orthorhombic TaMoS3Se [Pmc21], 2D sheet, 1 layer; DFT (LDA); density of states within about 0.2 eV of the Fermi level: 0.445 states/eV per atom
rutile-type iridium dioxide, (100) facet, 11.2 Å film; DFT (LDA) (remark: doubtful: it includes the strain energy of another functional's geometry); surface energy: 2.58 J/m²
tetragonal NpAsTe [P4/nmm]; DFT-PBEsol; volume: 23.8 Å³ per atom
MgCu2In, (110) film, about 11 Å thick, with Ag for the outermost Cu; DFT-PBEsol; mean distance to the nearest neighbour: 2.702 Å; height between the outermost atoms: 9.462 Å; distance from a replaced site to the nearest atom of the rest of the film: 2.692 Å
trigonal Co2Ga2Sn [P-3m1], Si_{Ga}, 8.33% Si; DFT-r2SCAN; density of states within about 0.4 eV of the Fermi level: 0.644 states/eV per atom
trigonal TiRhP [P31m], Rh_{Ti} (q = 0), 27-atom cell, from the pure elements; DFT-HSE06 (remark: doubtful: it includes the strain energy of another functional's geometry); formation energy: 1.75 eV
Ba2Cd2Sb3 [C2/m], neutral Ba vacancy (6-fold site), 28-atom cell, from the pure elements; rev-vdW-DF2 (remark: doubtful: it includes the strain energy of another functional's geometry); formation energy: 3.57 eV
trigonal TiV5S6 [P-31m]; DFT-r2SCAN; formation energy: -1.10 eV per atom
orthorhombic Ba2Au2Sn [Immm], (100) facet, 4.8 Å film; DFT-HSE06; calculated smallest direct gap: 0.483 eV
CsKHf2Te4 [Pm]; DFT-HSE06; volume: 32.6 Å³ per atom
tetragonal La5SiTe4 [I4/m]; MACE-MPA-0 (machine-learned potential); volume: 33.4 Å³ per atom
monoclinic CsTiTe2 [C2/c]; DFT-PBEsol; formation energy: -0.84 eV per atom
tetragonal ordered Si0.5Ge0.5 [P4122], (001) facet, 6.9 Å film, hydrogen-capped; DFT-HSE06; ionization energy: 5.79 eV
tetragonal ordered RuGe0.5Sn0.5 [P4/mmm], (110) facet, 6.5 Å film; DFT-HSE06 (remark: doubtful: it includes the strain energy of another functional's geometry); surface energy: 1.35 J/m²
monoclinic Y2PtGa2 [C2/m]; DFT-PBEsol; lowest optical phonon at the zone centre (negative if imaginary): 68.83 cm⁻¹
cubic CoRh7Al8 [Fd-3m], far pair; DFT-PBEsol; density of states within about 0.4 eV of the Fermi level: 0.356 states/eV per atom; interaction energy of the pair (negative for attraction): 0.025 eV
ScSe2, (001) film, about 10 Å thick, with Te for the outermost Se; TASK; calculated band gap: 1.00 eV
M-yttrium orthotantalate, Ce_{Y}, 1 in 4; DFT-r2SCAN (remark: doubtful: it includes the strain energy of another functional's geometry); substitution energy: 0.67 eV
orthorhombic PrNiGe2 [Cmcm]; optPBE-vdW; spin polarisation near the Fermi level: 82.38 %; largest spin moment on one atom: 1.930 μB
β-zinc diphosphide [P21/c], B_{P} (site 4 of 4), 1 in 16; rVV10 (remark: doubtful: it includes the strain energy of another functional's geometry); substitution energy: 2.20 eV
Bi2Si3O9 [P63/m], Nb substituting for Bi, 1 in 4; SCAN+rVV10; net spin moment of the cell: 1.999 μB; largest spin moment on one atom: 1.432 μB
tetragonal Ti3Au2In [P4/mmm], Ti_{In} (q = 0), 24-atom cell, from the pure elements; AM05 (remark: doubtful: it includes the strain energy of another functional's geometry); formation energy: 0.58 eV
tetragonal ordered Ta0.75Nb0.25Ni [I4mm]; DFT-PBEsol; longitudinal speed of sound in a polycrystal: 5.120 km/s; transverse speed of sound in a polycrystal: 2.543 km/s; elastic Debye temperature: 351.8 K
cubic MgCu3O4 [Pm-3m]; r2SCAN-L; formation energy: -1.19 eV per atom
monoclinic Cd3Zn3S4Se2 [C2], (100) facet, 6.0 Å film; DFT-HSE06; ionization energy: 6.48 eV
Ba3Sc2WO9 [P-3m1], neutral O vacancy (next to 1 W), 30-atom cell, from the pure elements; r2SCAN+D3(BJ)-ATM; formation energy: 6.46 eV
monoclinic Y6AsS5 [C2/m]; PET-MAD-S 1.6 (machine-learned potential); elastic Debye temperature: 349.5 K
CeIr2B2C [I4/mmm]; DFT-PBEsol; calculated band gap: 0.00 eV
HfTi2Te6, Hf_{Ti} (q = 0) in a sheet, 36-atom cell; DFT-r2SCAN; height between the outermost atoms: 3.504 Å; mean outward shift of the defect site's first shell of neighbours: 0.076 Å; largest shift of a host atom: 0.078 Å
RhClI2 [C2/m]; HSE06+D3; lattice constant a: 6.675 Å; lattice constant b: 11.10 Å; lattice constant c: 6.867 Å; density: 5.362 g/cm³; mean distance to the nearest neighbour: 2.502 Å; β of the conventional cell: 107.3 °
tetragonal ZrCoSi [P4/nmm], Al_{Si}, 1 in 8; DFT-PBEsol; substitution energy: 1.56 eV
orthorhombic URuSi [Pnma], La_{U}, 1 in 8; DFT-PBEsol (remark: doubtful: the cells may be in different spin or electronic states, so their differences needn't come from the stated change); substitution energy: -0.34 eV